Computed values

formula	space group	case	theory	remark	result
titanium niobium tungsten carbide (TiNb4WC4)	P-1	substitutional Mg on the Ti site, sublattice concentration 1/4	DFT (PBEsol)	-	density of states within about 0.4 eV of the Fermi energy 0.385 states/eV per atom
Ni5Pt3Sn8 intermetallic	C2/m	-	DFT (r2SCAN)	-	average bond length from Pt to its 8 closest atoms 2.678 Å; average bond length from Ni to its 8 closest atoms 2.637 Å
MgRh6SiAs3	P-6m2	neutral As monovacancy, pure-element reservoirs, 33-atom supercell	DFT (PBEsol)	-	E_form 2.6 eV
GeS2	Pc	substitutional Si on the Ge site (site 5 of 6), sublattice concentration 1/12	DFT (r2SCAN)	doubtful: it includes the strain energy of another functional's geometry	energy of substitution -1.0 eV